Calculated properties

According to ωB97X-D3(BJ), gaseous MoO3 (name: molybdenum trioxide) has a stockholder (Hirshfeld) charge on Mo of 1.13 e and a Hirshfeld (stockholder) charge of each O atom of -0.38 e.
At the PBEsol on r²SCAN geometries level, an extra Rh atom in amorphous ZrB2 (relaxed from the largest voids, mean over sites) (remark: not checked against measurements; a learned potential made the glass) shows an E_sol (ref. bulk Rh) of -0.83 eV.
According to a mean-field microkinetic model on optB88-vdW//rev-vdW-DF2 (worse than guessing on published processes), thermal ALD of WSi2 on Si-terminated tetragonal WSi2(112) from WO2Cl2, then Si3H8 (doses: 10 Pa for 2 s then 100 Pa for 10 s, with 5 s purges) (remark: this model missed its lab check; some by-products' volatility is assumed; saturation is unsure, as dense layers rebuild the surface; no growth of WSi2, with solid SiO2 favoured; that may be false, as this functional puts deposition too far uphill) has a net Si growth per cycle at 300 °C of 0.00 atoms/nm², a net W growth per cycle at 300 °C of 0.00 atoms/nm², a net Si growth per cycle at 400 °C of 0.00 atoms/nm² and a net W growth per cycle at 400 °C of 0.00 atoms/nm².
According to HSE06 ΔSCF on r²SCAN geometries, a hydroxyl's O at interstitial H (charge -1; with two electrons trapped on metals) in amorphous indium gallium zinc oxide with an atomic ratio of In:Ga:Zn = 4:1:1 (remark: a learned potential made the glass; some sites may ionize in a larger cell; some sites aren't minima in HSE06; some sites include a lasting rearrangement of the glass; most sites are probably less stable than at charge +1) has a site-to-site variation (1σ) in the O 1s core-level shift across 16 sites of 0.49 eV.
At the PBE0-D3(BJ)//ωB97X-D3(BJ) level, the gas-phase dissociative ionization e⁻ + HfCl3(NC4H8) → HfCl3⁺ + NC4H8 + 2 e⁻ (ligand: pyrrolidino) (remark: not checked against measurements) shows a thermochemical threshold at 0 K of 11.82 eV.
At the HSE06-D3(BJ)//r²SCAN+rVV10 level, the etch step (*Ge)SiF3 + *Ge-F → *Ge + *Ge + SiF4(g) (SiF4 leaving, with a neighbour's F; once the site has reacted with 2 F2) on Si0.5Ge0.5(100)-(2×1), with one F on each dimer atom (at a site where one Si atom starts bonded to F at 1.56, F at 1.59, F at 1.59, Ge at 2.36 Å, 1.22 nm² cell) (remark: r2SCAN+rVV10 missed its lab check on desorption; one random arrangement of the alloy) shows an E_rxn to the isolated products of -0.30 eV and a desorption energy of the gaseous reaction product of 0.43 eV.
At the r²SCAN+rVV10 level, a stack of α-In2Se3 (fourfold side down), α-In2Se3 (fourfold side down) and α-In2Se3 (fourfold side up) (bottom to top) in AbBcA BaAcB AcBbA stacking (stacking written from the bottom layer up, anion sites capitalized) (remark: not checked against measurements; rough, as the gap is nearly or fully closed) shows a valence band edge relative to the vacuum level above the top surface (at 0.30 of the distance from Γ to M) of -5.277 eV, a VBM weight on layer 1 from the bottom of 0.00 %, a VBM weight on layer 2 from the bottom of 63 %, a VBM weight on layer 3 from the bottom of 37 %, a CBM energy at the Γ point referenced to the top-surface vacuum level of -5.211 eV and a projected weight of the lowest-energy conduction band state on layer 1 from the bottom of 90 %.
According to r2SCAN, an O atom (bonded to 1 In, 1 Ga and 1 Zn; 3.11 Å from the defect) at an O vacancy holding one H (charge -1; as H on metal; the missing O was bonded to 1 In, 1 Ga and 2 Zn; nearest metals Ga at 1.9 Å, Zn at 2.0 Å, In at 2.2 Å, Zn at 2.7 Å and Ga at 3.5 Å) in low-density amorphous InGaZnO4 (5.53 g/cm³) (remark: such values missed their lab check; a learned potential made the glass; it may ionize in a larger cell; metals trap two of the electrons, and in HSE06 such forms are almost never as stable as charge +1) has a ¹⁷O C_Q of 5.13 MHz and a η (EFG) of 0.49.
At the r²SCAN ΔSCF on r²SCAN+rVV10 geometries level, an N atom (bonded to 2 Si of the surface) of reacted NF3 (split into N (on Si) and 3 × F (on Si)) on chlorine-passivated Si(100)-2×1 surface with a single Cl on every dimer atom (θ = 0.85 nm⁻²) (remark: not checked against measurements; other products may be lower) shows a N 1s XPS peak shift in binding energy, referenced to N with 3 bonded F neighbours in NF3 vapour of -12.92 eV, an initial-state contribution to the nitrogen 1s chemical shift from nitrogen with 3 bonded fluorine neighbours in NF3 vapour of -8.30 eV and a screening contribution to the N 1s binding energy shift with respect to N bound to 3 F atoms in gaseous NF3 of -4.62 eV.
According to ωB97M-V//ωB97X-D3(BJ), the gas-phase ligand exchange Ru(acac)2(CO)2 + Si2H6 → RuH(acac)(CO)2 + CH3C(O)CHC(CH3)OSiH2SiH3 (acac: acetylacetonate) (remark: not checked against measurements; part of the path wasn't followed, so the barrier may be higher) has an enthalpy of activation at 298 K (singlet pathway, from separated reactants) of 100.9 kJ mol⁻¹.
At the transition-state theory on ωB97M-V//r²SCAN+rVV10 level, tetrakis(dimethylamido)hafnium adsorbed on a full inhibitor layer of iodoethane (bound by EtI → C2H5* + I*; 1.7 per nm²) on amorphous HfO2 with 6.7×10¹⁴ OH/cm² (at a gas pressure of 10 Pa, in a 1.19 nm² simulation cell) (remark: not checked against measurements; crowded by its periodic images; one patch of a glass that a learned potential made; with estimated vibrations) shows a log10 θeq of the intact molecule at 250 °C, neglecting reactions of -11.7.
At the rev-vdW-DF2 with spin-orbit coupling level, a 5-layer stack of MoS2 in AbA CaC BcB CaC AcA stacking (stacking written from the bottom layer up, anion sites capitalized) (remark: not checked against measurements) shows a difference in mean electrostatic potential at the atomic sites (layer 2 minus layer 1, counted from the bottom) of 71.2 mV, a difference in mean electrostatic potential at the atomic sites (layer 3 minus layer 2, counted from the bottom) of 61.9 mV, a difference in mean electrostatic potential at the atomic sites (layer 4 minus layer 3, counted from the bottom) of -62.1 mV and a difference in mean electrostatic potential at the atomic sites (layer 5 minus layer 4, counted from the bottom) of -10.2 mV.